Calculated properties

With PBE0-D3(BJ)/SMD//B3LYP-D4, we obtain for the aqueous oxidation of the Si-Si bond of SiH2(OH)-Si(SiH3)2GeH3 (a cluster model of SiGe) by HO2⁻ (3 further explicit waters, etchant at 1 mol/L, multistep oxidation) (remark: this method missed its lab check; the change with temperature is unreliable) a log10 of the Eyring rate per bond in s⁻¹ (80 °C, 1 mol/L of etchant) of 7.7. Calculations on the aqueous B(OH)₂-NHSiH₃ + HF₂⁻ reaction (B–N cleavage, SiBN cluster model) (3 further explicit waters, etchant at 1 mol/L, associative path) with DLPNO-CCSD(T)/CBS//B3LYP-D4 plus ωB97M-V/SMD solvation (remark: this method missed its lab check; the change with temperature is unreliable) yield a log10 of the Eyring rate per bond in s⁻¹ (80 °C, 1 mol/L of etchant) of 0.6. With DLPNO-CCSD(T)/CBS//B3LYP-D4 plus ωB97M-V/SMD solvation, we obtain for SiH₂(SiH₃)-Cl + H2O (aqueous Si-Cl cleavage assisted by HF, cluster model of halogen-etched Si) (3 further explicit waters, etchant at 1 mol/L, associative path) (remark: this method missed its lab check; the change with temperature is unreliable; rough, as its top isn't a saddle) a log10 of the Eyring rate per bond in s⁻¹ (80 °C, 1 mol/L of etchant) of 4.9. Calculations on the aqueous Zr(OH)₂F-OZr(OH)₃ + OH⁻ reaction (Zr–O cleavage, ZrO₂ cluster model) (3 further explicit waters, etchant at 1 mol/L, hydrolysis) with ωB97M-V/C-PCM//B3LYP-D4 (remark: this method missed its lab check; the change with temperature is unreliable; the metal has fewer neighbors than in many solids, so may react far more easily than its film; the metal may hold too few waters; ωB97M-V's barriers on metals are below measured ones; forms with a further bridge, which can be much lower, were left out) yield a log10 of the Eyring rate per bond in s⁻¹ (80 °C, 1 mol/L of etchant) of 3.3. Calculations on the cleavage of the Si-N bond in Si(OH)₃-NH₂ (a Si3N4 model cluster) by aqueous F⁻ (no further explicit waters, etchant at 1 mol/L, associative path) with DLPNO-CCSD(T)/CBS//B3LYP-D4 plus ωB97M-V/SMD solvation (remark: this method missed its lab check; the change with temperature is unreliable; with so few waters the separated reactants lie too high, so the etchant seems too reactive; ωB97M-V's Si-N barriers are far below those from measured etch rates) yield a log10 of the Eyring rate per bond in s⁻¹ (80 °C, 1 mol/L of etchant) of 4.3. With LC-ωPBE-D3(BJ)/SMD//B3LYP-D4, we obtain for Si-O scission by HF(aq) + H₃O⁺(aq) in Si(OH)₃-OZr(OH)₃ (Zr silicate cluster) (3 further explicit waters, etchant at 1 mol/L, its parts already together, associative path) (remark: this method missed its lab check; the change with temperature is unreliable; the metal has fewer neighbors than in many solids, so may react far more easily than its film; the metal may hold too few waters; forms with a further bridge, which can be much lower, were left out) a log10 of the Eyring rate per bond in s⁻¹ (80 °C, 1 mol/L of preassociated etchant) of 5.6. With r2SCAN-D4/SMD//B3LYP-D4, we obtain for the aqueous cleavage of the Si-H bond of Si(OSiH3)3-H (a cluster model of silicon's native oxide) by HO2⁻ (keeping its O-O bond) (3 further explicit waters, etchant at 1 mol/L, associative path) (remark: this method missed its lab check; the change with temperature is unreliable) a log10 of the Eyring rate per bond in s⁻¹ (80 °C, 1 mol/L of etchant) of 6.0. With ωB97M-V/C-PCM//B3LYP-D4, we obtain for the H₂SO₄-assisted Si(NH₂)₃-NH₂ + H2O reaction (aqueous Si–N cleavage, silicon nitride cluster model) (3 further explicit waters, etchant at 1 mol/L, its parts already together, associative path) (remark: this method missed its lab check; the change with temperature is unreliable; ωB97M-V's Si-N barriers are far below those from measured etch rates) a log10 of the Eyring rate per bond in s⁻¹ (80 °C, 1 mol/L of preassociated etchant) of 6.8 and a log10 of the Eyring rate per bond in s⁻¹ (160 °C, 1 mol/L of preassociated etchant) of 8.1.